Crystal & Space group & Case & Method & Remark & Result \\
\hline
L21 TaCo$_{2}$Al & - & Ca dopant on a Ta site, 1 in 8 & r2SCAN & - & average DOS within approximately ±0.4 eV of the Fermi level 0.283 states/eV per atom; near-E$_{F}$ spin polarization 88.80 %; net magnetic moment of the simulation cell (spin only) 13 μB; max. atomic spin moment m$_{s}$ 1.085 μB \\
triclinic Sc$_{3}$Si$_{5}$ & No. 1 & neutral H interstitial defect, 32-atom cell & r2SCAN & - & average DOS within approximately ±0.4 eV of the Fermi level 0.272 states/eV per atom \\
monoclinic Ag$_{2}$NiCr$_{2}$Se$_{6}$ & No. 12 & neutral vacancy on the Se sublattice (site 2 of 2), 33-atom cell & r²SCAN+rVV10 & - & average DOS within approximately ±0.4 eV of the Fermi level 0.275 states/eV per atom; net magnetic moment of the simulation cell (spin only) 0.097 μB; max. atomic spin moment m$_{s}$ 3.053 μB \\
tetragonal La$_{8}$PtPd$_{5}$ & No. 82 & - & HSE06 & - & average DOS within approximately ±0.4 eV of the Fermi level 0.793 states/eV per atom \\
orthorhombic Ti$_{5}$Pd & No. 65 & - & HSE06 & - & average DOS within approximately ±0.4 eV of the Fermi level 0.858 states/eV per atom \\
tetragonal ordered Zr$_{0.6}$Ti$_{0.4}$N & No. 139 & - & HSE06 & - & average DOS within approximately ±0.4 eV of the Fermi level 0.343 states/eV per atom \\
Y3NiZn2 & P2/m & - & HISS & - & average DOS within approximately ±0.4 eV of the Fermi level 0.500 states/eV per atom \\
hexagonal La$_{3}$Pt$_{2}$CuIn$_{3}$ & No. 189 & - & HSE12s & - & average DOS within approximately ±0.4 eV of the Fermi level 0.500 states/eV per atom \\
rhombohedral SnGe$_{6}$ & No. 166 & neutral vacancy on the Ge sublattice (site 3 of 6), 42-atom cell & AM05 & - & average DOS within approximately ±0.4 eV of the Fermi level 0.178 states/eV per atom \\
Nb2VO6 & P42/mnm & neutral O vacancy (site 1 of 2), 36-atom cell & HSE06 & not the ground state & average DOS within approximately ±0.4 eV of the Fermi level 0.043 states/eV per atom; near-E$_{F}$ spin polarization 72.72 %; net magnetic moment of the simulation cell (spin only) 12 μB; max. atomic spin moment m$_{s}$ 2.159 μB \\
AmSb & R-3m & Ga substituting for Sb, 1 in 14 & PBEsol+SOC & doubtful & average DOS within approximately ±0.4 eV of the Fermi level 2.039 states/eV per atom \\
Pd2Pt5Au3Ag & Cm & - & HLE17 & - & average DOS within approximately ±0.4 eV of the Fermi level 0.972 states/eV per atom \\
Ba2ZrRhO6 & Fm-3m & - & mBEEF & - & average DOS within approximately ±0.4 eV of the Fermi level 0.386 states/eV per atom; near-E$_{F}$ spin polarization -52.19 %; max. atomic spin moment m$_{s}$ 0.555 μB \\
trigonal Ti$_{3}$TaAl$_{2}$N$_{2}$ & No. 156 & O dopant on a N site (next to 3 Ta and 3 Ti), 1 in 8 & r2SCAN & - & average DOS within approximately ±0.4 eV of the Fermi level 0.435 states/eV per atom \\
tetragonal LaCu$_{4}$AsP$_{2}$ & No. 129 & neutral vacancy on the La sublattice, 32-atom cell & HSE06 & - & average DOS within approximately ±0.4 eV of the Fermi level 0.219 states/eV per atom \\
tetragonal MgHfZrPd & No. 99 & - & r2SCAN & - & average DOS within approximately ±0.4 eV of the Fermi level 0.545 states/eV per atom \\
tetragonal Ca$_{5}$GaGe$_{2}$ & No. 140 & Sb dopant on a Ge site, 1 in 8 & HSE06 & - & average DOS within approximately ±0.4 eV of the Fermi level 0.458 states/eV per atom \\
NiAs-type IrSn & No. 194 & - & OFR2 & - & average DOS within approximately ±0.4 eV of the Fermi level 0.431 states/eV per atom \\
tetragonal PtAu$_{2}$Cu$_{4}$ & No. 139 & neutral interstitial Cu, 28-atom cell & OFR2 & - & average DOS within approximately ±0.4 eV of the Fermi level 0.328 states/eV per atom \\
Ca3Mg7In4 & P-1 & - & r2SCAN & - & average DOS within approximately ±0.4 eV of the Fermi level 0.437 states/eV per atom \\
Mn4RhCo3 & I4/mmm & - & r2SCAN & - & average DOS within approximately ±0.4 eV of the Fermi level 0.754 states/eV per atom; near-E$_{F}$ spin polarization 57.74 %; max. atomic spin moment m$_{s}$ 3.242 μB \\
Ta2NbO6 & P42/mnm & neutral Ta vacancy, 36-atom cell & MS-B86bl & - & average DOS within approximately ±0.4 eV of the Fermi level 0.247 states/eV per atom \\
orthorhombic CaMgCu & No. 57 & - & PBEsol & - & average DOS within approximately ±0.4 eV of the Fermi level 0.541 states/eV per atom; G$_{Hill}$ 22.05 GPa; modulus of elasticity (Hill average) 56.29 GPa; Poisson's ratio (Voigt–Reuss–Hill average) 0.276; aggregate compressional wave velocity V$_{P}$ 4.744 km s⁻¹; transverse wave speed c$_{T}$ in a polycrystalline solid 2.638 km s⁻¹ \\
hexagonal ZnPbTi$_{4}$N$_{2}$ & No. 187 & neutral vacancy on the N sublattice, 32-atom cell & HSE06 & - & average DOS within approximately ±0.4 eV of the Fermi level 0.464 states/eV per atom \\